Q: What does PBEsol give for interstitial F at the coincidence interface of Si-terminated NiSi2(111) with O-terminated α-quartz SiO2(0001) (one impurity atom per 0.88 nm², near-coincidence match of 7:4 surface cells, in-plane rotation 19.1°, misfit accommodated by straining SiO2 2.4% and 2.4%) (remark: not checked against measurements; an idealized interface, with no sites tried inside the SiO2; the partner has distorted)?
A: The ground-state-site segregation energy from an interstitial site in bulk NiSi2 (negative if energetically favourable) is -3.46 eV.